Computed values

* Au₂PtSc₃ in P4/mmm: r²SCAN interband contribution to ε_2 at 3 eV 5.0, interband contribution to ε_2 at 5 eV 11